DFT results

formula; space group; system; functional; remark; electron affinity (EA) [eV]; observed
rhombohedral In₂PBi(11-20); R3m, #160; 6.6-Å-thick slab; GGA-PBE; -; 4.06; -
r-BN; R3m; sheet, 2 layers; r²SCAN; doubtful; 1.02; BN (cubic, F-43m): electron affinity -0.3 eV
In2TeSe; R3m; sheet, 1 layer; revPBE+D3; doubtful; 3.76; -
hexagonal lithium zinc antimonide(10-10); P6₃mc, #186; 15.5-Å-thick slab; SCAN; -; 3.95; -
brucite MgH2O2; P-3m1; sheet, 3 layers; PBE+D3(BJ); -; 1.12; -
wurtzite indium antimonide(11-20); -; 7.0-Å-thick slab; GGA-PBE; -; 4.16; InSb (cubic, F-43m): electron affinity 4.59 eV
monoclinic Hf₃S₄Se₂; C2/m, #12; two-dimensional structure, 2 monolayers; rev-vdW-DF2; -; 5.32; -
orthorhombic cesium triiodide(001); Pnma, #62; 5.2-Å-thick slab; r²SCAN; -; 3.92; -
In2Ga2SSe3; Cm; sheet, 2 layers; HSE06@PBE; doubtful; 4.46; -
Hf2ZrS6; C2/m; sheet, 1 layer; HSE06@PBE; -; 4.80; -
monoclinic HfZrS₃Te; Cm, #8; two-dimensional structure, 2 monolayers; r²SCAN; doubtful; 5.09; -
ZrSnS4; Imma; (110) surface, 7.6 Å film; LDA; -; 5.45; -
ε-molybdenum trioxide; -; two-dimensional structure, 2 monolayers; rev-vdW-DF2; -; 6.99; MoO3 (Pnma): electron affinity 6.4 eV
monoclinic Al₆As₄SbP(010); Cm, #8; 12.3-Å-thick slab; GGA-PBE; -; 4.30; -
monoclinic scandium oxide(100); C2/m, #12; 11.3-Å-thick slab; HSE06; -; 2.02; -
GST124; -; neutral V_Te defect (next to 3 Ge and 3 Sb) in a sheet, 28-atom supercell; r²SCAN; doubtful; 5.01; -
rhombohedral GaAl₃P₃As(11-20); R3m, #160; 9.7-Å-thick slab; LDA; -; 4.84; -
Sc4SeS5; -; neutral S vacancy (site 1 of 5) in a sheet, 30-atom cell; GGA-PBE; doubtful; 5.07; -
Al2O3; Pbcn; (100) surface, 3.5 Å film; r²SCAN; -; 2.77; Al2O3 (amorphous): electron affinity 3 eV
monoclinic ZrO2; P21/c; (010) surface, 10.5 Å film; HSE06@PBE; -; 1.33; ZrO2 (phase not stated): electron affinity 2.07 eV
SnSi2Ge3; Imm2; (010) surface, 18.2 Å film, hydrogen-capped; GGA-PBE; -; 3.65; -
akimotoite (magnesium metasilicate); R-3, #148; (10-11) surface, 7.9-Å-thick slab; r²SCAN+rVV10; -; 2.13; -
monoclinic In₂SeS; Pm, #6; two-dimensional structure, 2 monolayers; SCAN; -; 4.51; -
InGaAlAs3; Cm; (010) surface, 4.1 Å film; HSE06@PBE; -; 3.39; -
monoclinic Cd₄S₃Se(010); Cm, #8; 8.5-Å-thick slab; LDA; -; 4.65; -
Si2CGe; P3m1; (11-20) surface, 8.6 Å film; LDA; -; 4.71; -
InBP₂; -; (11-20) slab, thickness ≈ 7 Å, indices referred to the ordered cell; GGA-PBE; -; 4.24; -
rhombohedral BaCP₂(10-10); R-3m, #166; 9.0-Å-thick slab; HSE06@PBE; -; 3.36; -
Ge2SeTe; P21/m; sheet, 1 layer; LDA; -; 3.63; -
zinc thiogallate; -; (101) slab, thickness ≈ 9 Å, indices referred to the ordered cell; HSE06@PBE; -; 3.83; -
trigonal Ga₃SbAs₂(11-20); P3m1, #156; 4.2-Å-thick slab; PBE+D3(BJ); -; 3.68; -
rhombohedral Sn₅C₄Ge(11-20); R3m, #160; 3.7-Å-thick slab; r²SCAN+D3(BJ)+SOC; -; 4.17; -